Simulation summary

[r2SCAN on r2SCAN+rVV10 geometries] Si2N2O with an amorphous structure, reaction Si-O + H2O → Si-OH + H-O of one molecule with one Si-O bond, lowest value found among bonds of this type (remark: the same calculation in r2SCAN+rVV10 missed its lab check on reaction energies; a learned potential made the glass): reaction energy ΔE referenced to the isolated molecule and the bare glass, negative if favorable = -0.66 eV
[rev-vdW-DF2] CH substituting for Te in freestanding single-layer GaTe: favoured charge state q for EF in the middle of the gap = -1 e
[r2SCAN+rVV10] a-Al2O3 with F coverage of 7.2 nm⁻², surface F atom (bonded to 2 Al; 0.1 Å above the adsorbate-free surface's top heavy atom) beside intact adsorbed TaCl5, 0.90 nm⁻² coverage (remark: one small patch, and a learned potential made the glass; the surface is metastable, as it has a lower form; a bond of the surface opens): shortest F–Al bond length = 1.80 Å, length of the longest fluorine–aluminum bond = 1.91 Å
[harmonic transition-state theory on optB88-vdW//rev-vdW-DF2] TiHNF* → TiHN* + F* on N/Ti-terminated TiN(100) (remark: the same calculation in rev-vdW-DF2 missed its lab check on barriers): log10(kf/s⁻¹) at 200 °C = -7.2, log10(kf/s⁻¹) at 300 °C = -3.6, log10(kf/s⁻¹) at 400 °C = -1.2, log10 of the reverse rate coefficient in s⁻¹ per surface site at 300 °C, for unit coverages of the reacting species = 6.3